Simulation summary

Ga0.1875In0.8125As/InAs heterojunction (substrate: In0.875Al0.125As(001)) / HSE06 with spin–orbit coupling / band offset CBM(second layer) − CBM(first layer) -0.0282 eV / band offset VBM(first layer) − VBM(second layer) -0.0145 eV / calculated energy gap of the first layer 0.351 eV / calculated energy gap of the second layer 0.308 eV
film of cubic FeCo(110) on B1 MgO(100), fit 2 / r2SCAN+rVV10 (remark: this method failed a lab check: work of separation) / work of separation (WoS) 1.01 J/m²